CoZnGa in Pmmm
functional: PBEsol+DMFT at 600 K with a fixed double counting, paramagnetic
paramagnet's gap by DMFT: 0.0 eV
mass enhancement by DMFT: 1.32
electronic heat capacity coefficient γ by DMFT, per formula unit: 4.0 mJ/(mol K²)
largest instantaneous local moment along one axis by DMFT: 1.35 μB
paramagnet's largest lasting local moment along one axis by DMFT: 0.13 μB

Co9Ge4B2 in I-42m
functional: PBEsol+DMFT at 600 K with a fixed double counting, paramagnetic
paramagnet's gap by DMFT: 0.0 eV
mass enhancement by DMFT: 1.52
electronic heat capacity coefficient γ by DMFT, per formula unit: 56.6 mJ/(mol K²)
largest instantaneous local moment along one axis by DMFT: 1.42 μB
paramagnet's largest lasting local moment along one axis by DMFT: 0.27 μB

ZrTa3C4 in R-3m, double counting: fixed, bands: r2scan, kelvin: 600
functional: r2SCAN+DMFT at 600 K with a fixed double counting, paramagnetic
paramagnet's gap by DMFT: 0.0 eV
mass enhancement by DMFT: 1.03
electronic heat capacity coefficient γ by DMFT, per formula unit: 5.1 mJ/(mol K²)
paramagnet's largest lasting local moment along one axis by DMFT: 0.07 μB
largest instantaneous local moment along one axis by DMFT: 1.60 μB

TiTa4 in C2/m
functional: PBEsol+DMFT at 600 K with a fixed double counting, paramagnetic
paramagnet's gap by DMFT: 0.0 eV
mass enhancement by DMFT: 1.06
electronic heat capacity coefficient γ by DMFT, per formula unit: 21.6 mJ/(mol K²)
largest instantaneous local moment along one axis by DMFT: 1.62 μB
paramagnet's largest lasting local moment along one axis by DMFT: 0.25 μB

FeIr4 in I4/m, j: 0.62, double counting: fixed, bands: pbesol, kelvin: 600
functional: PBEsol+DMFT at 600 K with J = 0.62 eV and a fixed double counting, paramagnetic
paramagnet's gap by DMFT: 0.0 eV
mass enhancement by DMFT: 1.42
electronic heat capacity coefficient γ by DMFT, per formula unit: 19.9 mJ/(mol K²)
paramagnet's largest lasting local moment along one axis by DMFT: 0.86 μB
largest instantaneous local moment along one axis by DMFT: 1.97 μB

Mn2Al3 in P4_132
functional: PBEsol+DMFT at 600 K with a fixed double counting, paramagnetic
paramagnet's gap by DMFT: 0.0 eV
mass enhancement by DMFT: 1.94
electronic heat capacity coefficient γ by DMFT, per formula unit: 11.8 mJ/(mol K²)
largest instantaneous local moment along one axis by DMFT: 2.28 μB
lasting local moment by DMFT: 1.00 μB
experimental value: Mn2Al3 (phase not stated): band gap = 0 eV (metallic, no gap)

HfFe6Ga6 in Immm, u: 5.6, double counting: fixed, bands: pbesol, kelvin: 600
functional: PBEsol+DMFT at 600 K with U = 5.6 eV and a fixed double counting, paramagnetic
paramagnet's gap by DMFT: 0.0 eV
mass enhancement by DMFT: 3.55
electronic heat capacity coefficient γ by DMFT, per formula unit: 251.7 mJ/(mol K²)
paramagnet's largest lasting local moment along one axis by DMFT: 1.44 μB
largest instantaneous local moment along one axis by DMFT: 2.16 μB

CaCoRu2B2 in Cmmm, double counting: fixed, kelvin: 600
functional: r2SCAN+DMFT at 600 K with a fixed double counting, paramagnetic
paramagnet's gap by DMFT: 0.0 eV

Ti4Ta2C5 in C2/m
functional: PBEsol+DMFT at 600 K with a fixed double counting, paramagnetic
paramagnet's gap by DMFT: 0.0 eV
mass enhancement by DMFT: 1.08
electronic heat capacity coefficient γ by DMFT, per formula unit: 9.1 mJ/(mol K²)
largest instantaneous local moment along one axis by DMFT: 1.52 μB
paramagnet's largest lasting local moment along one axis by DMFT: 0.00 μB

TiFeGe in P-62m
functional: r2SCAN+DMFT at 600 K with a fixed double counting, paramagnetic
paramagnet's gap by DMFT: 0.0 eV
largest instantaneous local moment along one axis by DMFT: 1.90 μB
paramagnet's largest lasting local moment along one axis by DMFT: 0.92 μB

Mn3SnGe2 in P6/mmm
functional: PBEsol+DMFT at 600 K with a fixed double counting, paramagnetic
paramagnet's gap by DMFT: 0.0 eV
largest instantaneous local moment along one axis by DMFT: 2.85 μB
lasting local moment by DMFT: 2.32 μB

NbCuGe in P4/nmm
functional: r2SCAN+DMFT at 600 K with a fixed double counting, paramagnetic
paramagnet's gap by DMFT: 0.0 eV
mass enhancement by DMFT: 1.08
instantaneous local moment by DMFT: 1.709 μB
lasting local moment by DMFT: 0.07 μB